Q: What does rev-vdW-DF2//r2SCAN+rVV10 give for the reaction [C5HF6O2]* + Hf(NMe2)4 → NMe2* + [C5HF6O2]Hf(NMe2)3 (Hf(NMe2)4 = tetrakis(dimethylamido)hafnium) at a full inhibitor layer of hexafluoroacetylacetone (enol) (bound by Hhfac + NH2* → C5HO2F6* + NH3; 1.7 per nm²), less one molecule per cell, on amorphous Si3N4 with 4.3 NH2 and 4.3 NH per nm² (1.16 nm² cell) (remark: not checked against measurements; from a constrained structure, not a true saddle; its edge-sharing tetrahedra may be unusually reactive; one patch of a glass that a learned potential made; the slab has a lower form)?
A: The transition-state level, with the zero of energy at the separated reactants is 1.64 eV and the activation barrier relative to the adsorbed state is 2.55 eV.

Task: estimate the transition-state theory on ωB97M-V//PBE0-D3(BJ) with Lindemann falloff result for the gas-phase reaction Al(CH3CH(CH3)O)(N(CH3)2)2 → Al(CH3CH(CH2)O)(N(CH3)2) + HN(CH3)2 (remark: this method missed its lab check on main-group rates; the saddle lies below the separated products).
Answer: log10 k (s⁻¹) at 300 °C in 100 Pa N₂ -2.8

Q: What does r2SCAN+rVV10 give for a surface N atom (bonded to 2 H, N and Al; donating 2 H bonds to N; level with the adsorbate-free surface's top heavy atom) beside reacted F2 (split into HF (with H from the slab, with no bond to the surface) and F (on Al)) on AlN(0001), with NH2 on three in four of the top Al atoms and NH3 on the rest (coverage 1.00 per nm²) (remark: the slab has an unscreened polarization field; other products may be lower)?
A: The d_min(N–H) is 1.04 Å, the maximum N–H bond length is 1.06 Å, the d(N–N) is 1.45 Å, the length of the N–Al bond is 1.98 Å and the min. donated HB length (H···N) is 1.75 Å.

Q: What does HSE06 on r2SCAN+rVV10 geometries give for a free-standing (001) film of 6 cation layers cut from polar orthorhombic (Pca21) ZrO2 (polar axis c, with 1 NH3 taken up on each face per 27 Å² cell, faces named by its polarization as cut) (remark: not checked against measurements; the film left that phase as it relaxed, and what it became depends on the search; sensitive to the arrangement of H; the k-mesh can miss a band edge)?
A: The ionization energy (IE) of the surface toward which the polarization points is 6.18 eV, the ionisation energy at the polarisation's negative face is 6.19 eV, the electron affinity E_vac − EC on the side with positive bound polarization charge is 1.22 eV, the P− surface electron affinity is 1.23 eV and the theoretical band gap (counting any surface states) is 4.96 eV.

Q: What does DFT-PBEsol give for the band of the O-H stretch of OH bonded to Si (one mode per cell) at the reacting site before the step O-H* + SiMe3(OEt) → O-SiMe3* + EtOH on amorphous SiO2 with 4.1 OH per nm² (1.5 nm² cell) (remark: such values missed their lab check in r2SCAN+rVV10; one small patch, and a learned potential made the glass)?
A: The ν̃_harm is 3733 cm-1.

Task: estimate the HSE06 on r2SCAN+rVV10 geometries result for wurtzite Al0.75Sc0.25N with Ga on 16.7% of the cation sites ((0001) film at -2% biaxial strain, one quasi-random Al28Sc12Ga8N48 cell, lowest unconstrained path found for polarization reversal in 48 formula units).
Answer: theoretical band gap (at the transition state) 4.46 eV

Q: What does binary-encounter-Bethe (BEB) theory on Hartree-Fock orbitals with an ωB97M-V threshold give for gaseous SnHCl (name: chlorohydridotin)?
A: The peak value of the total electron ionisation cross-section Q_ion is 8.10 Å².

Task: estimate the HSE06-D3(BJ)//r2SCAN+rVV10 with a CCSD(T) cluster correction result for the reaction AsH2C(CH3)3(g) → AsHC(CH3)3* + H* (dissociative adsorption) at two bonded surface atoms (bare Si and bare Si) on H-terminated Si(110) except at the reaction site (1.25 nm² supercell) (remark: not checked against measurements).
Answer: ΔE_ads before reaction (negative if bound) -1.28 eV and E(product) − E(separated reactants) -2.37 eV